When rhombohedral Hf2ZrN2(11-20) (R3m, rhombohedral) (8.0 Å film) is calculated with vdW-DF-cx, the work function φ is 2.93 eV.

We ran HSE on a neutral copper vacancy (V(Cu)) (site 2 of 3) in monoclinic MgCu9In2 (C2/m, monoclinic) (36-atom cell) and found that its DOS near E_F (about ±0.4 eV) is 0.290 states/eV per atom.